Calculated properties

Formula & Space group & Theory & Cell volume per atom [Å^3/atom] \\
\hline
O5SbY2 & P2_1 & r2SCAN+rVV10 & 14 \\